We ran PBEsol (partly with r2SCAN force constants) + T-matrix and Boltzmann transport on the Sb_Si defect in 4H-carborundum (4H polytype, hexagonal (h) Si site, charge +1, no free-carrier scattering, 1e20 defects/cm³, averaged over directions) (remark: the same calculation in r2SCAN missed its lab check on dopants that give free carriers; the defect's scattering is probably a little low; from a small supercell, whose images affect the defect strongly) and found that its lattice thermal conductivity reduction at 300 K is 63 % and its defect contribution to the thermal resistivity at 300 K is 4.0 m K/kW. We ran r2SCAN + T-matrix and Boltzmann transport on the K_C defect in cubic diamond (carbon) (charge +1, 2 unpaired electrons, no free-carrier scattering, 1e20 defects/cm³) (remark: this method missed its lab check on dopants that give free carriers; leaves out scattering by the defect's spin or reorientation) and found that its lattice thermal conductivity reduction at 300 K is 76 % and its defect contribution to the thermal resistivity at 300 K is 1.4 m K/kW. When the La_Al defect in sapphire (aluminium oxide) (neutral, La relaxed off the site, 1e20 defects/cm³, averaged over directions) is calculated with PBEsol (partly with r2SCAN force constants) + T-matrix and Boltzmann transport (remark: the same calculation in r2SCAN missed its lab check; may not be converged in the phonon mesh), the lattice thermal conductivity reduction at 300 K is 33 % and the defect contribution to the thermal resistivity at 300 K is 13 m K/kW. When the Ti_In defect in InAs (indium(III) arsenide) (charge +1, no free-carrier scattering, 1e20 defects/cm³) is calculated with r2SCAN + T-matrix and Boltzmann transport (remark: this method missed its lab check on dopants that give free carriers; the defect's scattering is probably a little low; the host's gap nearly or wholly closes in this functional), the lattice thermal conductivity reduction at 300 K is 34 % and the defect contribution to the thermal resistivity at 300 K is 21 m K/kW. We ran r2SCAN + T-matrix and Boltzmann transport on the Sr_Al defect in AlN (aluminium nitride) (charge -1, no free-carrier scattering, 1e20 defects/cm³, averaged over directions) (remark: this method missed its lab check on dopants that give free carriers; the defect's scattering is probably a little low) and found that its lattice thermal conductivity reduction at 300 K is 67 % and its defect contribution to the thermal resistivity at 300 K is 5.8 m K/kW. We ran r2SCAN + T-matrix and Boltzmann transport on the Ge_Al defect in AlAs (aluminium arsenide) (charge +1, no free-carrier scattering, 1e20 defects/cm³) (remark: this method missed its lab check on dopants that give free carriers; the defect's scattering is probably a little low) and found that its lattice thermal conductivity reduction at 300 K is 41 % and its defect contribution to the thermal resistivity at 300 K is 6.9 m K/kW. We ran r2SCAN + T-matrix and Boltzmann transport on interstitial Na in diamond cubic Si (space group Fd-3m) (charge +1, no free-carrier scattering, 1e20 defects/cm³) (remark: this method missed its lab check on dopants that give free carriers) and found that its lattice thermal conductivity reduction at 300 K is 32 % and its defect contribution to the thermal resistivity at 300 K is 2.8 m K/kW. We ran HSE06 (partly with r2SCAN force constants) + T-matrix and Boltzmann transport on the C_O defect in c-indium sesquioxide (charge +4, C relaxed off the site, like an interstitial beside a vacancy, no free-carrier scattering, 1e20 defects/cm³) (remark: the same calculation in r2SCAN missed its lab check on dopants that give free carriers; the defect's scattering is probably a little low; the change in the bonds probably reaches beyond the atoms calculated; rough, as an atom is too loosely held to be harmonic) and found that its lattice thermal conductivity reduction at 300 K is 32 % and its defect contribution to the thermal resistivity at 300 K is 37 m K/kW.